Calculated properties

formula & symmetry & method & remark & result \\
\hline
MnFeSi₅ & P2₁/m, no. 11 & DFT-r2SCAN & the magnetic order is undecided & maximum local magnetic moment 1.16 Bohr magnetons; magnetisation μ_0M 0.04 T; absolute value of the spin polarization at E_F 16 %; FM stabilisation energy against the most favourable competing order -2 meV per magnetic atom \\
Th₂Se₃ & P4̄m2, no. 115 & DFT-r2SCAN & - & shear elastic modulus 38 GPa; Young's modulus (Y) 101 GPa \\
Mn₂FeAl₈ & Cmcm, no. 63 & DFT-r2SCAN & - & net magnetization 0.21 μB/atom \\
IrN2 & Pa-3 & DFT-r2SCAN & - & net magnetization 0.00 μB/atom \\
Cu₃Si₂Bi₃ & Pm, no. 6 & r2SCAN+rVV10 & - & mean atomic volume 21.4 Å³ per atom \\
BaBiMnFeO5 & P4/nmm & r2SCAN+U & - & maximum local magnetic moment 3.92 Bohr magnetons; magnetisation μ_0M 0.00 T; FM stabilisation energy against the most favourable competing order -223 meV per magnetic atom \\
Ag₂MgSiS₄ & I4̄2m, no. 121 & DFT-r2SCAN & - & shear elastic modulus 18 GPa; Young's modulus (Y) 49 GPa \\
Co₂Pd₁₄S₇ & Fmm2, no. 42 & DFT-r2SCAN & - & enthalpy of formation -0.30 eV/atom \\
GaHf₃N₅ & P2₁/m, no. 11 & DFT-r2SCAN & - & theoretical minimum direct band gap 0.70 eV \\
Y₂WN₄ & Pnma, no. 62 & DFT-r2SCAN & - & enthalpy of formation -1.44 eV/atom \\
(023)-oriented Ti₄MnN₂ surface & Cmcm, no. 63 & DFT-r2SCAN & - & surface formation energy 2.08 J m-2 \\
Y₂MoFe₃ & R3̄m, no. 166 & DFT-r2SCAN & - & net magnetization 0.00 μB/atom \\